{"formula": "(Mg, V)-codoped AlN in the rocksalt structure (16.7% and 8.33% of cation sites, respectively)", "case": "stress-free, one quasi-random Al36Mg8V4N48 cell", "xc": "r²SCAN", "remark": "the same calculation in r2SCAN+rVV10 missed its lab check", "relative energy (wurtzite phase = 0) [meV per formula unit]": 239.9}
{"formula": "AlN:Be (layered hexagonal, planarity enforced, Be = 12.5% of cations, compensating V_N = 4.17% of N sites)", "case": "stress-free, one quasi-random Al42Be6N46 cell", "xc": "HSE06 on r2SCAN+rVV10 geometries", "remark": "not checked against measurements", "relative energy (wurtzite phase = 0) [meV per formula unit]": 206.2}
{"formula": "zinc-blende-type ZnO alloyed with In, with cation-site fractions of 4.17% In and 2.08% compensating vacancies", "case": "stress-free, one quasi-random Zn45In2O48 cell", "xc": "LDA", "remark": "not checked against measurements", "relative energy (wurtzite phase = 0) [meV per formula unit]": 15.0}
{"formula": "rocksalt-structured AlN with substitutional Sc at a cation fraction of 41.7%", "case": "stress-free, one quasi-random Al28Sc20N48 cell", "xc": "r²SCAN", "remark": "the same calculation in r2SCAN+rVV10 missed its lab check", "relative energy (wurtzite phase = 0) [meV per formula unit]": 127.0}
{"formula": "rock salt AlN with Ca on 16.7% of the cation sites and Zr on 16.7% of the cation sites", "case": "stress-free, one quasi-random Al32Ca8Zr8N48 cell", "xc": "PBEsol", "remark": "the same calculation in r2SCAN+rVV10 missed its lab check", "relative energy (wurtzite phase = 0) [meV per formula unit]": 148.3}
{"formula": "In-doped layered hexagonal AlN (16.7% of cation sites, layers held flat)", "case": "stress-free, one quasi-random Al40In8N48 cell", "xc": "r²SCAN", "remark": "not checked against measurements", "relative energy (wurtzite phase = 0) [meV per formula unit]": 321.8}
{"formula": "layered hexagonal GaN, held flat", "case": "stress-free", "xc": "RPA@r2SCAN on r2SCAN+rVV10 geometries", "remark": "not checked against measurements", "relative energy (wurtzite phase = 0) [meV per formula unit]": 488.3}
{"formula": "zinc blende Zn0.67Mg0.33O with Y on 8.33% of the cation sites and compensating vacancies on 4.17% of the cation sites", "case": "stress-free, one quasi-random Zn26Mg16Y4O48 cell", "xc": "HSE06 on r2SCAN+rVV10 geometries", "remark": "not checked against measurements", "relative energy (wurtzite phase = 0) [meV per formula unit]": 32.3}
{"formula": "zinc blende ZnO with Li on 8.33% of the cation sites and In on 8.33% of the cation sites", "case": "stress-free, one quasi-random Zn40Li4In4O48 cell", "xc": "PBEsol", "remark": "not checked against measurements", "relative energy (wurtzite phase = 0) [meV per formula unit]": 6.8}
{"formula": "NaCl-type AlN with magnesium substituting for 8.33% of the cations and oxygen for 8.33% of the anions", "case": "stress-free, one quasi-random Al44Mg4N44O4 cell", "xc": "r²SCAN", "remark": "the same calculation in r2SCAN+rVV10 missed its lab check", "relative energy (wurtzite phase = 0) [meV per formula unit]": 291.1}
{"formula": "(Zn, V)-codoped AlN in the rocksalt structure (33.3% and 16.7% of cation sites, respectively)", "case": "stress-free, one quasi-random Al24Zn16V8N48 cell", "xc": "HSE06 on r2SCAN+rVV10 geometries", "remark": "the same calculation in r2SCAN+rVV10 missed its lab check", "relative energy (wurtzite phase = 0) [meV per formula unit]": 351.6}
{"formula": "AlN in the zinc blende structure with zinc occupying 18.8% of the cation sites and compensating vacancies at 6.25% of the nitrogen sites", "case": "stress-free, one quasi-random Al39Zn9N45 cell", "xc": "PBEsol", "remark": "not checked against measurements", "relative energy (wurtzite phase = 0) [meV per formula unit]": 73.7}
{"formula": "GaN in the flat-layer P6_3/mmc-type hexagonal structure (planarity imposed), with Ca on 16.7% and Ta on 8.33% of cation sites", "case": "stress-free, one quasi-random Ga36Ca8Ta4N48 cell", "xc": "r2SCAN+rVV10", "remark": "not checked against measurements", "relative energy (wurtzite phase = 0) [meV per formula unit]": 321.4}
{"formula": "Gd-doped layered hexagonal Al0.83Sc0.17N (2.08% of cation sites, layers held flat)", "case": "stress-free, one quasi-random Al39Sc8GdN48 cell", "xc": "PBEsol", "remark": "not checked against measurements", "relative energy (wurtzite phase = 0) [meV per formula unit]": 113.5}
{"formula": "hexagonal Al0.75Sc0.25N (layered, basal planes fixed flat) with site occupancies of 4.17% Be (cation) and 4.17% O (anion)", "case": "stress-free, one quasi-random Al34Sc12Be2N46O2 cell", "xc": "r²SCAN", "remark": "not checked against measurements", "relative energy (wurtzite phase = 0) [meV per formula unit]": 132.8}
{"formula": "rocksalt-structured Al0.75Sc0.25N with substitutional In at a cation fraction of 12.5%", "case": "stress-free, one quasi-random Al30Sc12In6N48 cell", "xc": "LDA", "remark": "the same calculation in r2SCAN+rVV10 missed its lab check", "relative energy (wurtzite phase = 0) [meV per formula unit]": 147.8}
{"formula": "layered hexagonal (held flat) AlN with Lu on 8.33% of the cation sites", "case": "stress-free, one quasi-random Al44Lu4N48 cell", "xc": "r2SCAN+rVV10", "remark": "not checked against measurements", "relative energy (wurtzite phase = 0) [meV per formula unit]": 201.5}
{"formula": "zinc blende Al0.75Sc0.25N with Ti on 18.8% of the cation sites and compensating vacancies on 6.25% of the cation sites", "case": "stress-free, one quasi-random Al24Sc12Ti9N48 cell", "xc": "HSE06 on r2SCAN+rVV10 geometries", "remark": "not checked against measurements", "relative energy (wurtzite phase = 0) [meV per formula unit]": 124.1}
{"formula": "(Zn, Zr)-codoped GaN in the rocksalt structure (8.33% and 8.33% of cation sites, respectively)", "case": "stress-free, one quasi-random Ga40Zn4Zr4N48 cell", "xc": "r2SCAN+rVV10", "remark": "this method missed its lab check", "relative energy (wurtzite phase = 0) [meV per formula unit]": 690.2}
{"formula": "Lu-doped layered hexagonal Al0.83Sc0.17N (12.5% of cation sites, layers held flat)", "case": "stress-free, one quasi-random Al34Sc8Lu6N48 cell", "xc": "r2SCAN+rVV10", "remark": "not checked against measurements", "relative energy (wurtzite phase = 0) [meV per formula unit]": 123.4}
{"formula": "cubic zinc-blende GaN with 25% of the cations substituted by Sb", "case": "stress-free, one quasi-random Ga36Sb12N48 cell", "xc": "HSE06 on r2SCAN+rVV10 geometries", "remark": "not checked against measurements", "relative energy (wurtzite phase = 0) [meV per formula unit]": 38.2}
{"formula": "Mg-Ti codoped zincblende AlN with 8.33% and 8.33% of the cations replaced, respectively", "case": "stress-free, one quasi-random Al40Mg4Ti4N48 cell", "xc": "HSE06 on r2SCAN+rVV10 geometries", "remark": "not checked against measurements", "relative energy (wurtzite phase = 0) [meV per formula unit]": 46.9}
{"formula": "Al0.67Sc0.33N in the zinc blende structure with magnesium occupying 12.5% of the cation sites and compensating vacancies at 4.17% of the nitrogen sites", "case": "stress-free, one quasi-random Al26Sc16Mg6N46 cell", "xc": "r2SCAN+rVV10", "remark": "not checked against measurements", "relative energy (wurtzite phase = 0) [meV per formula unit]": 131.1}
{"formula": "rocksalt-structured AlN with substitutional Cr at a cation fraction of 16.7%", "case": "stress-free, one quasi-random Al40Cr8N48 cell", "xc": "r2SCAN+rVV10", "remark": "this method missed its lab check; an electronic state is unsure", "relative energy (wurtzite phase = 0) [meV per formula unit]": 29.1}
{"formula": "GaN in the flat-layer P6_3/mmc-type hexagonal structure (planarity imposed), with Zn on 16.7% and Ta on 8.33% of cation sites", "case": "stress-free, one quasi-random Ga36Zn8Ta4N48 cell", "xc": "LDA", "remark": "not checked against measurements", "relative energy (wurtzite phase = 0) [meV per formula unit]": 363.9}
{"formula": "cubic zinc-blende Al0.67Sc0.33N with 16.7% of the cations substituted by Lu", "case": "stress-free, one quasi-random Al24Sc16Lu8N48 cell", "xc": "LDA", "remark": "not checked against measurements", "relative energy (wurtzite phase = 0) [meV per formula unit]": 154.7}
{"formula": "zirconium-doped rocksalt Al0.75Sc0.25N, dopant site fraction 6.25%, compensating cation-vacancy site fraction 2.08%", "case": "stress-free, one quasi-random Al32Sc12Zr3N48 cell", "xc": "r²SCAN", "remark": "the same calculation in r2SCAN+rVV10 missed its lab check", "relative energy (wurtzite phase = 0) [meV per formula unit]": 163.0}
{"formula": "zinc blende Al0.67Sc0.33N with Mg on 8.33% of the cation sites and O on 8.33% of the anion sites", "case": "stress-free, one quasi-random Al28Sc16Mg4N44O4 cell", "xc": "HSE06 on r2SCAN+rVV10 geometries", "remark": "not checked against measurements", "relative energy (wurtzite phase = 0) [meV per formula unit]": 121.7}
{"formula": "rock salt AlN with Ga on 33.3% of the cation sites", "case": "stress-free, one quasi-random Al32Ga16N48 cell", "xc": "r2SCAN+rVV10", "remark": "this method missed its lab check", "relative energy (wurtzite phase = 0) [meV per formula unit]": 539.8}
{"formula": "Mg-V codoped zincblende AlN with 4.17% and 2.08% of the cations replaced, respectively", "case": "stress-free, one quasi-random Al45Mg2VN48 cell", "xc": "r²SCAN", "remark": "not checked against measurements", "relative energy (wurtzite phase = 0) [meV per formula unit]": 60.0}
{"formula": "cubic zinc-blende Al0.67Sc0.33N with 16.7% of the cations substituted by Ga", "case": "stress-free, one quasi-random Al24Sc16Ga8N48 cell", "xc": "PBEsol", "remark": "not checked against measurements", "relative energy (wurtzite phase = 0) [meV per formula unit]": 87.2}
{"formula": "rock salt AlN with Mg on 16.7% of the cation sites and Zr on 16.7% of the cation sites", "case": "stress-free, one quasi-random Al32Mg8Zr8N48 cell", "xc": "LDA", "remark": "the same calculation in r2SCAN+rVV10 missed its lab check", "relative energy (wurtzite phase = 0) [meV per formula unit]": 43.8}